Calculated properties

Within HSE06, As2Mo3P [P-62c] is found to have an electronic density of states near the Fermi level (within about 0.4 eV) of 0.325 states/eV per atom, a modulus of rigidity (Hill average) of 136.1 GPa, a Hill-averaged Young's modulus of 339.6 GPa, a highest Γ-point phonon frequency of the simulation cell of 381.7 1/cm, an excess enthalpy over a mechanical mixture of P-6m2 MoP and P-6m2 MoAs of 20.92 meV/atom and a Poisson's ratio (Hill) of 0.247.
GeS4V [I41md] was studied in PBEsol, where its electronic density of states near the Fermi level (within about 0.4 eV) equals 0.484 states/eV per atom and its highest Γ-point phonon frequency of the simulation cell equals 414.9 1/cm.
Within PBEsol, BFe6GeSi [P-6] is found to have an electronic density of states near the Fermi level (within about 0.4 eV) of 0.681 states/eV per atom, a spin polarization P close to the Fermi level of -41.69 %, a modulus of rigidity (Hill average) of 96.31 GPa, a Hill-averaged Young's modulus of 250.9 GPa, a highest Γ-point phonon frequency of the simulation cell of 624.9 1/cm and a highest spin magnetic moment among all atomic sites of 2.221 μB.
Within HSE06, Zr2Ag [Immm] is found to have an electronic density of states near the Fermi level (within about 0.4 eV) of 0.459 states/eV per atom.
Within r2SCAN-L, Al4AuCa2Pt5 [Cmmm] (remark: doubtful) is found to have an electronic density of states near the Fermi level (within about 0.4 eV) of 0.302 states/eV per atom.
Within r2SCAN+SOC, IrRu3 [Imm2] is found to have an electronic density of states near the Fermi level (within about 0.4 eV) of 0.818 states/eV per atom.
Within PBEsol, ordered Ta2.5Nb1.5Au [Amm2] is found to have an electronic density of states near the Fermi level (within about 0.4 eV) of 0.941 states/eV per atom, a modulus of rigidity (Hill average) of 51.22 GPa, a Hill-averaged Young's modulus of 141.5 GPa, a highest Γ-point phonon frequency of the simulation cell of 209.4 1/cm, an excess enthalpy over a mechanical mixture of Fmmm Ta4Au and Fmmm Nb4Au of -4.878 meV/atom and a Poisson's ratio (Hill) of 0.381.
Within r2SCAN+D3(BJ), TaNb3S8 [C2/m] is found to have an electronic density of states near the Fermi level (within about 0.4 eV) of 0.504 states/eV per atom.
Within r2SCAN-L, Cu2ZrTe3 [C2/m] (at 8 GPa) is found to have an electronic density of states near the Fermi level (within about 0.4 eV) of 0.139 states/eV per atom.
Within rVV10, TiTe2S [P21/m] is found to have an electronic density of states near the Fermi level (within about 0.4 eV) of 0.296 states/eV per atom, a highest Γ-point phonon frequency of the simulation cell of 313.6 1/cm and an excess enthalpy over a mechanical mixture of P21/m TiS3 and P21/m TiTe3 of 8.148 meV/atom.
Within r²SCAN, In2NiRh [P4/mmm] is found to have an electronic density of states near the Fermi level (within about 0.4 eV) of 0.549 states/eV per atom and a highest Γ-point phonon frequency of the simulation cell of 222.9 1/cm.
Within HSE06, AgAuCuSbSe4 [I-4] is found to have an electronic density of states near the Fermi level (within about 0.4 eV) of 0.089 states/eV per atom and an excess enthalpy over a mechanical mixture of I-42m Ag2CuSbSe4 and I-42m Au2CuSbSe4 of -0.126 meV/atom.
Within LDA, Mo3WSe12 [P-1] is found to have an electronic density of states near the Fermi level (within about 0.4 eV) of 0.470 states/eV per atom.
Within HISS, AuBaSn3 [I4mm] is found to have an electronic density of states near the Fermi level (within about 0.4 eV) of 0.213 states/eV per atom.
Al4Ir6TaV [I4/mmm] (+2.4% uniaxial strain along [001], other dimensions held) was studied in r²SCAN, where its electronic density of states near the Fermi level (within about 0.4 eV) equals 0.358 states/eV per atom, its strain energy equals 9.527 meV/atom and its uniaxial stress σ (positive in tension) equals 8.997 GPa.
PbGe12Si3 [P3m1] was studied in BEEF-vdW, where its electronic density of states near the Fermi level (within about 0.4 eV) equals 0.127 states/eV per atom.
MnNi [P4/mmm] (on the lattice of MnCu) was studied in WC, where its electronic density of states near the Fermi level (within about 0.4 eV) equals 1.161 states/eV per atom and its highest spin magnetic moment among all atomic sites equals 3.281 μB.
Within optB88-vdW, C4Ca3Fe4La [I4mm] (-1.5% biaxial strain in the (100) plane, other dimensions held) is found to have an electronic density of states near the Fermi level (within about 0.4 eV) of 0.790 states/eV per atom.
Within r²SCAN, MoNbW2 [P-1] is found to have an electronic density of states near the Fermi level (within about 0.4 eV) of 0.425 states/eV per atom, a highest Γ-point phonon frequency of the simulation cell of 270.4 1/cm and an excess enthalpy over a mechanical mixture of P21/m WMo and P21/m WNb of -47.95 meV/atom.
As2SbSc6Se3 [C2/m] was studied in HSE06, where its electronic density of states near the Fermi level (within about 0.4 eV) equals 0.349 states/eV per atom, its modulus of rigidity (Hill average) equals 56.36 GPa, its Hill-averaged Young's modulus equals 139.3 GPa, its Poisson's ratio (Hill) equals 0.236, its polycrystalline longitudinal elastic wave velocity vl equals 5.646 km/s and its polycrystalline shear wave velocity equals 3.318 km/s.
Zn3PtSn8 [Pm-3m] was studied in HSE06 (remark: doubtful), where its electronic density of states near the Fermi level (within about 0.4 eV) equals 0.452 states/eV per atom.
CoMnRhTa [I-4m2] was studied in PBEsol, where its electronic density of states near the Fermi level (within about 0.4 eV) equals 1.031 states/eV per atom, its modulus of rigidity (Hill average) equals 102.2 GPa, its Hill-averaged Young's modulus equals 265.9 GPa, its highest Γ-point phonon frequency of the simulation cell equals 240.1 1/cm, its highest spin magnetic moment among all atomic sites equals 2.198 μB and its Poisson's ratio (Hill) equals 0.301.
Within AM05, S5Se3Sn2WZr [P1] is found to have an electronic density of states near the Fermi level (within about 0.4 eV) of 0.392 states/eV per atom.
Within rev-vdW-DF2, alpha-Ti [P63/mmc] is found to have an electronic density of states near the Fermi level (within about 0.4 eV) of 1.287 states/eV per atom.